[optB88-vdW//r2SCAN+rVV10] bare (110) face of tungsten, reaction HfCl4 → HfCl3* + Cl* at a full inhibitor layer of p-toluidine (bound by toluidine → C7H8N* + ½ H2; 2.0 per nm²), 1.48 nm² supercell (remark: not checked against measurements; an unconfirmed saddle): transition-state energy (relative to the separated reactants) = -0.19 eV, activation barrier (from the adsorbed state) = 1.13 eV, shift of the transition-state energy by the inhibitor (inhibited less uninhibited surface, each at its best site) = 2.26 eV
[r2SCAN on r2SCAN+rVV10 geometries] phosphosilicate glass with one P to eight Si (modelled as Si32P4O74), reaction P-O + H2O → P-OH + H-O of one molecule with one P-O bond, at one 1.57 Å bond picked as typical, with the attacked P bonded to 4 O, and the leaving O to 1 P and 1 Si at an angle of 132° to the bond (remark: barely checked against measurements; the glass is a bond-switching model; probably about 0.2 eV too low, to judge by coupled cluster on molecules; the highest of 2 saddles; the H passes by way of another atom; a higher saddle may lie on the way): transition-state energy (relative to the free gas and the empty glass) = 1.67 eV, activation barrier (from the molecule's lowest state beside the bond) = 2.15 eV
[RPBE//r2SCAN+rVV10] bare (111) face of platinum, reaction Hf(MeCp)2Me2 → Hf(MeCp)Me2* + MeCp* (Hf(MeCp)2Me2 = dimethylbis(methylcyclopentadienyl)hafnium), 1.07 nm² supercell (remark: r2SCAN+rVV10 missed its lab check on barriers; a higher saddle may lie on the way; crowded by its periodic images; its electronic state is in doubt; the saddle may be that of another motion): transition-state energy (relative to the separated reactants) = 1.37 eV
[HSE06-D3(BJ)//r2SCAN+rVV10] amorphous Al₂O₃ with a surface F density of 7.2 nm⁻², reaction F* + aniline → NHPh* + HF, 1.11 nm² supercell (remark: r2SCAN+rVV10 missed its lab check on barriers; one patch of a glass that a learned potential made; the slab has a lower form): transition-state energy (relative to the separated reactants) = 0.13 eV
[r2SCAN+rVV10] bare TiN(100) surface, reaction WF6 → WF6* (between the inhibitors) at a full inhibitor layer of acetylacetone (enol) (bound by Hacac → C5H7O2* + ½ H2; 3.4 per nm²), less one molecule per cell,, 1.78 nm² supercell (remark: not checked against measurements; the top may be a constrained point on the way into the layer): transition-state energy (relative to the separated reactants) = -1.02 eV
[rev-vdW-DF2//r2SCAN+rVV10] a-Si₃N₄ slab terminated by NH₂ (4.3 nm⁻²) and NH (4.3 nm⁻²), reaction Ru(dmbd)(CO)3 → RuC9H10O3(NH2)* (in which the surface's Si-N bond parts, with what it took from the surface in brackets; Ru(dmbd)(CO)3 = tricarbonyl(2,3-dimethylbutadiene)ruthenium) at a full inhibitor layer of acetic acid (bound by AcOH + NH2* → C2H3O2* + NH3; 4.3 per nm²), 1.16 nm² supercell (remark: not checked against measurements; its edge-sharing tetrahedra may be unusually reactive; one patch of a glass that a learned potential made; the slab has a lower form): transition-state energy (relative to the separated reactants) = 1.08 eV, activation barrier (from the adsorbed state) = 1.69 eV, shift of the transition-state energy by the inhibitor (inhibited less uninhibited surface, each at its best site) = 0.08 eV, reaction energy (from the separated reactants to the adsorbed products) = -0.35 eV
[r2SCAN+rVV10] bare (111) face of copper, reaction [C6H4N3]* + Ru(EtCp)2 → EtCp* + [C6H4N3]Ru(EtCp)* (Ru(EtCp)2 = bis(ethylcyclopentadienyl)ruthenium) at a full inhibitor layer of benzotriazole (bound by benzotriazole → C6H4N3* + ½ H2; 4.7 per nm²), 1.48 nm² supercell (remark: not checked against measurements; a surface atom is drawn up, over an unknown barrier; from a constrained structure, not a true saddle): transition-state energy (relative to the separated reactants) = 5.88 eV, activation barrier (from the adsorbed state) = 6.50 eV
[r2SCAN+rVV10] bare (0001) face of ruthenium, reaction [C4H10O3P]H* + MoCl5 → [C4H10O3P]MoCl4* + HCl at a full inhibitor layer of butylphosphonic acid (bound by BuPO3H2 → PC4H10O3* + ½ H2; 5.7 per nm²), 1.57 nm² supercell (remark: not checked against measurements; from a constrained structure, not a true saddle; the reference layer relaxed to a lower form): transition-state energy (relative to the separated reactants) = 2.40 eV